First-principles data

Sc₂TiO₅ (C2/m) was studied in r2SCAN+U, scaled to measurement, where its energy of Mn⁴⁺'s ²E line from r2SCAN+U equals 1.81 eV. Within r2SCAN+U, scaled to measurement, MgInAlO4 (Imma) is found to have an energy of Mn⁴⁺'s ²E line from r2SCAN+U of 1.88 eV.